* P42/nmc tetragonal Hf₀.₅Zr₀.₅O₂, Cd on 6.25% of cation sites, compensating O vacancies on 3.12% of O sites, σ = 0, single SQS configuration, Hf₁₅Zr₁₅Cd₂O₆₂: r²SCAN+rVV10 (remark: the tetragonal cell is distorted, and is tetragonal only on average) average Bader charge of Cd 1.36 e, average Bader charge of Hf 2.73 e, average Bader charge of Zr 2.69 e, average Bader charge of O -1.35 e
* non-polar orthorhombic (Pbcn) HfO2 with Cd on 3.12% of the cation sites and compensating vacancies on 1.56% of the O sites, stress-free, one quasi-random Hf31CdO63 cell: r²SCAN+rVV10 average Bader charge of Cd 1.33 e, average Bader charge of Hf 2.73 e, average Bader charge of O -1.37 e
* a random zinc-blende CdTe0.833Se0.167 alloy: r2SCAN average Bader charge of Cd 0.65 e, average Bader charge of Te -0.62 e, average Bader charge of Se -0.82 e
* Cd:HfO₂ in the antipolar Pbca phase, 6.25 cation% Cd, with compensating V_O on 3.12% of O sites, σ = 0, single SQS configuration, Hf₃₀Cd₂O₆₂: r²SCAN+rVV10 average Bader charge of Cd 1.32 e, average Bader charge of Hf 2.72 e, average Bader charge of O -1.36 e